Computed values

With HSE06, we obtain for the $\mathrm{B_{Si}}$-$\mathrm{Ge_{Si}}$ associate in α-quartz SiO$_2$ (charge 0, spin 1/2, about C1 symmetry, nucleus: Si with 4 O at 1.61 to 1.62 Å, 4.35 Å from the atom with the most spin) (remark: the isotropic part lacks core polarization) a ²⁹Si A-tensor principal component of least magnitude of 0.97 MHz, a ²⁹Si hyperfine parameter A$_2$ (principal values ordered by magnitude) of 1.39 MHz and a ²⁹Si A-tensor eigenvalue of greatest magnitude of 1.45 MHz. With HSE06, we obtain for $\mathrm{Vac_{Si}}$ in zircon-type ZrSiO$_4$ (charge -1, spin 1/2, about C1 symmetry, nucleus: Si with 4 O at 1.62 to 1.63 Å, 2.94 Å from the atom with the most spin) (remark: the state is in doubt; the isotropic part lacks core polarization) a ²⁹Si A-tensor principal component of least magnitude of 0.31 MHz, a ²⁹Si hyperfine parameter A$_2$ (principal values ordered by magnitude) of 0.34 MHz and a ²⁹Si A-tensor eigenvalue of greatest magnitude of -1.15 MHz. Calculations on $\mathrm{Ti_{i}}$ in beta-Si$_3$N$_4$ [P6$_3$/m, no. 176] (charge +2, spin 1, about S6 symmetry, nucleus: Si with 4 N at 1.72 to 1.75 Å, 4.54 Å from the atom with the most spin, mean of 6 alike) with HSE06 (remark: the isotropic part lacks core polarization) yield a ²⁹Si A-tensor principal component of least magnitude of -0.12 MHz, a ²⁹Si hyperfine parameter A$_2$ (principal values ordered by magnitude) of -0.27 MHz and a ²⁹Si A-tensor eigenvalue of greatest magnitude of -0.61 MHz. With HSE06, we obtain for $\mathrm{Zn_{Si}}$ in 4H-SiC [P6$_3$mc, no. 186] (4H polytype, charge +1, spin 3/2, on the hexagonal site of Si, about C3v symmetry, nucleus: Si with 4 C at 1.87 to 1.89 Å, 1.87 Å from the atom with the most spin, mean of 3 alike) (remark: the isotropic part lacks core polarization) a ²⁹Si A-tensor principal component of least magnitude of 6.62 MHz, a ²⁹Si hyperfine parameter A$_2$ (principal values ordered by magnitude) of 8.17 MHz and a ²⁹Si A-tensor eigenvalue of greatest magnitude of 8.27 MHz. With HSE06, we obtain for S on Si's site next to interstitial Cl in diamond cubic Si [Fd-3m] (charge 0, spin 1/2, about Cs symmetry, nucleus: Si with 4 Si at 2.35 to 2.36 Å, 5.61 Å from the atom with the most spin, mean of 2 alike) (remark: the isotropic part lacks core polarization) a ²⁹Si A-tensor principal component of least magnitude of -33.8 MHz, a ²⁹Si hyperfine parameter A$_2$ (principal values ordered by magnitude) of -34.1 MHz and a ²⁹Si A-tensor eigenvalue of greatest magnitude of -39.7 MHz. Calculations on the $\mathrm{Vac_{O}}$-$\mathrm{Vac_{O}}$ associate in hafnon (HfSiO$_4$) (charge -3, spin 1/2, about C1 symmetry, nucleus: Si with 4 O at 1.59 to 1.64 Å, 3.21 Å from the atom with the most spin) with HSE06 (remark: the isotropic part lacks core polarization) yield a ²⁹Si A-tensor principal component of least magnitude of -19.6 MHz, a ²⁹Si hyperfine parameter A$_2$ (principal values ordered by magnitude) of -19.9 MHz and a ²⁹Si A-tensor eigenvalue of greatest magnitude of -23.6 MHz. With HSE06, we obtain for $\mathrm{B_{Si}}$ in Si$_2$N$_2$O [Cmc2$_1$, no. 36] (charge +1, spin 1, about C1 symmetry, nucleus: Si with 1 O at 1.61 Å and 3 N at 1.70 to 1.82 Å, 3.4 Å from the atom with the most spin, mean of 2 alike) (remark: the isotropic part lacks core polarization) a ²⁹Si A-tensor principal component of least magnitude of 12.9 MHz, a ²⁹Si hyperfine parameter A$_2$ (principal values ordered by magnitude) of 13.5 MHz and a ²⁹Si A-tensor eigenvalue of greatest magnitude of 13.9 MHz. With HSE06, we obtain for interstitial Si in zinc-blende SiGe [F-43m] (an ordered alloy, charge -1, spin 1/2, about C1 symmetry, nucleus: Si with 4 Ge at 2.38 to 2.40 Å, 5.17 Å from the atom with the most spin, the higher in isotropic coupling's size of 2 such) (remark: the state is in doubt; probably depends on the cell's size; the isotropic part lacks core polarization) a ²⁹Si A-tensor principal component of least magnitude of -40.9 MHz, a ²⁹Si hyperfine parameter A$_2$ (principal values ordered by magnitude) of -41.0 MHz and a ²⁹Si A-tensor eigenvalue of greatest magnitude of -42.5 MHz. With HSE06, we obtain for the $\mathrm{Si_{In}}$-$\mathrm{O_{i}}$ associate in bixbyite In$_2$O$_3$ (charge 0, spin 1/2, on the In site with 6 O at a mean 2.19 Å, about C1 symmetry, nucleus: Si with 4 O at 1.62 to 1.68 Å, part of the defect, 3.49 Å from the atom with the most spin) (remark: this charge is never the stable one; the isotropic part lacks core polarization) a ²⁹Si A-tensor principal component of least magnitude of -4.08 MHz, a ²⁹Si hyperfine parameter A$_2$ (principal values ordered by magnitude) of -4.70 MHz and a ²⁹Si A-tensor eigenvalue of greatest magnitude of -15.3 MHz.